First-principles data

With HISS, we obtain for O_i in a-In-Ga-Zn-O (In:Ga:Zn = 1:3:6) (at a site where it rests at charge 0 as a peroxide ion, with O bonded to Ga at 1.92 Å, Zn at 2.13 Å, Zn at 2.19 Å, and O bonded to Zn at 2.08 Å, Ga at 2.08 Å) (remark: a learned potential made the glass; not checked against measurements, and a related check on crystals missed; one site in one model; includes a lasting rearrangement of the glass) a (0/-2) thermodynamic transition level below the conduction band edge of 1.66 eV and a (0/-2) thermodynamic transition level above the valence band edge of 1.83 eV. With DD-PBE0, we obtain for substitutional N on the O site in amorphous Ga-Zn-O (Ga:Zn = 5:1) (at an O site with original Ga–O bond lengths of 1.87, 1.93 and 1.95 Å) (remark: a learned potential made the glass; not checked against measurements, and a related check on crystals missed; one site in one model) a (+1/-1) thermodynamic transition level below the conduction band edge of 1.96 eV and a (+1/-1) thermodynamic transition level above the valence band edge of 2.69 eV. With HSE06, we obtain for an O vacancy in amorphous InGaZnO4 (cooled at 3 K/ps) (168-atom sample no. 4) (remark: a learned potential made the glass; not checked against measurements; the RPA puts such levels lower in energy) an energy separation EC − ET for the +2/0 transition between the lowest-energy sites of the two charge states of -0.49 eV. With DD-PBE0, we obtain for O_i in a-In-Ga-Zn-O (In:Ga:Zn = 2:1:3) (at a site where it rests at charge 0 as a peroxide ion, with O bonded to Zn at 2.14 Å, In at 2.27 Å, In at 2.34 Å, and O bonded to Zn at 2.06 Å, Zn at 2.07 Å, Ga at 2.23 Å) (remark: a learned potential made the glass; not checked against measurements, and a related check on crystals missed; one site in one model; includes a lasting rearrangement of the glass) a (0/-2) thermodynamic transition level below the conduction band edge of 0.50 eV and a (0/-2) thermodynamic transition level above the valence band edge of 2.51 eV.